DFT results

Compound  Space group  System  Method  Result
LaNi$_2$Rh$_3$  P6/mmm  -  r2SCAN meta-GGA  rms electron velocity at the Fermi level 3.79 10⁵ m/s; a-axis plasma frequency 4.84 eV; intraband plasma frequency for b-axis polarisation 4.84 eV; plasma energy along the c direction 4.33 eV
Cs$_2$Sc$_6$S$_9$  P$\bar{3}$1m  face: (2 -1 4)  r2SCAN+rVV10, with faces that a learned potential relaxed and DFT didn't  energy of formation of a 5 nm nanocrystal based on surface slabs optimised with an ML potential instead of DFT -2.000 eV per atom
Sr$_2$Rh$_3$  R$\bar{3}$m  (01$\bar{1}$2)-oriented surface  r2SCAN meta-GGA  surface energy σ 0.5 J/m^2
AgBiCu$_{15}$Ga$_8$Al$_7$Te$_{32}$  P$\bar{4}$  (101)-oriented surface  r2SCAN meta-GGA  surface energy σ 0.4 J/m^2